## CaLaNi2Si4 (Amm2)
r²SCAN results
remark: without LO-TO splitting
highest-frequency Γ mode without LO–TO splitting: 389 1/cm

## Ga5PAs4 (I-4m2)
GFN1-xTB (tight binding) results
C44: 38.70 GPa
Voigt-Reuss-Hill Poisson ratio ν_VRH: 0.276
empirically predicted hardness H_V: 4.644 GPa
aggregate compressional wave velocity V_P: 4.571 km s⁻¹
transverse acoustic velocity v_T in polycrystalline form: 2.542 km s⁻¹
Debye temperature derived from elastic moduli: 293.4 K

## SmRh3C (Pm-3m)
WC results
DOS near E_F (about ±0.4 eV): 1.641 states/eV per atom
spin polarization near E_F: 78.44 %
maximum site-projected spin moment: 5.299 μ_B

## RbBaSrO6Cl (R3m)
PBEsol results
Voigt–Reuss–Hill shear modulus: 29.45 GPa
aggregate Young's modulus Y (VRH): 75.78 GPa
Voigt-Reuss-Hill Poisson ratio ν_VRH: 0.286
aggregate compressional wave velocity V_P: 4.606 km s⁻¹
transverse acoustic velocity v_T in polycrystalline form: 2.519 km s⁻¹

## EuCa3Zn2 (P4mm)
HSE06 results
C13: 15.98 GPa
C33: 35.17 GPa
C44: 17.58 GPa
maximum site-projected spin moment: 7.069 μ_B
Voigt-Reuss-Hill Poisson ratio ν_VRH: 0.227
aggregate compressional wave velocity V_P: 3.538 km s⁻¹

## Sr2Ca2SiGeO8 (C2)
rigid-ion Morse (force field) results
atomic volume: 15 Å³/atom

## MgNbVO2F8 (Cm), +2.4% strain applied along the [100] axis
BEEF-vdW results
atomic volume: 16 Å³/atom

## GeSiO4 (P222_1)
HSE12 results
atomic volume: 16 Å³/atom

## LiHfRhPb (F-43m)
r²SCAN results
orientationally averaged effective hole mass (harmonic average): 0.483 m₀

## Cd5S4Te (R3m)
HSE06 results
calculated energy gap: 0.7 eV
measured: CdS0.8Te0.2 (alloy, wurtzite, P63mc): optical gap = 2.0 eV (film, direct allowed transition, optical transmission)

## HfTa2W3C6 (P4mm)
SCAN+rVV10 results
DOS near E_F (about ±0.4 eV): 0.376 states/eV per atom

## ZnBr3 (C2)
PBEsol results
calculated energy gap: 2.3 eV

## CdZnI3Br (P1)
r2SCAN+D3(BJ) results
remark: doubtful
orientationally averaged effective hole mass (harmonic average): 0.899 m₀

## PbSn3S4 (Cmmm)
PBEsol results
formation enthalpy: -0.5 eV per atom

## Cu2SOH2 (Pmn2_1)
r²SCAN results
calculated energy gap: 1.5 eV

## BaSrBiTaO6 (R3)
SevenNet-0 (machine-learned potential) results
formation enthalpy: -2.6 eV per atom

## K2ThI2Br4 (C2/m)
MS-B86bl results
remark: doubtful: it includes the strain energy of another functional's geometry
formation enthalpy: -1.7 eV per atom

## WPdNi2Ge2 (P4mm)
SevenNet-0 (machine-learned potential) results
formation enthalpy: -0.2 eV per atom

## LaAgSi (I41md), +2.4% biaxial strain in the (001) plane
r²SCAN results
remark: without LO-TO splitting
highest-frequency Γ mode without LO–TO splitting: 289 1/cm

## B3 AlSb, under an applied pressure of 3 GPa
DD-RSH-CAM results
calculated smallest valence-to-conduction band gap at the same k-point: 2.445 eV
measured: AlSb (zincblende, F-43m) at ambient pressure: smallest direct gap = 2.3 eV (0 K, at zone centre)

## In3Ga5As8 (R3m)
r²SCAN results
remark: without LO-TO splitting
highest-frequency Γ mode without LO–TO splitting: 274 1/cm

## GdFe2 (F-43m)
PBEsol+U results
DOS near E_F (about ±0.2 eV): 1.079 states/eV per atom
spin polarization near E_F: -12.73 %
maximum site-projected spin moment: 7.109 μ_B

## BVO4 (I4_1/amd)
PBEsol results
remark: doubtful
average high-frequency dielectric constant: 10.38
average κ_L at room temperature: 36.99 W m-1 K-1
basal-plane (⊥ c) lattice thermal conductivity at room temperature: 32.80 W m-1 K-1
lattice thermal conductivity κ_L along c at room temperature: 45.35 W m-1 K-1
mean κ_lat of the monoisotopic crystal at room temperature: 37.22 W m-1 K-1
directionally averaged long-wavelength refractive index: 3.223

## ε-Ag3Sn (Pmmn), biaxially strained by -1% in the (001) plane
r²SCAN results
DOS near E_F (about ±0.2 eV): 0.263 states/eV per atom
strain-induced change in total energy: 1.303 meV atom⁻¹
⟨σ_∥⟩ (tension positive): -1.150 GPa